Calculated properties

the reaction Ni(CH2CHCH2)(Cp)* → Ni(CH2CHCH2)* + (Cp)* on Ni/Si-terminated NiSi(111) by rev-vdW-DF2 (remark: this method puts whole depositions too far uphill) → energy change of the surface reaction, each species adsorbed on its own -2.33 eV